ordered NbNiSi₀.₂₅Ge₀.₇₅ (I4mm), +1.5% uniaxial strain along [110] by SevenNet-0 (machine-learned potential) => volume per atom 14.4 Å³/atom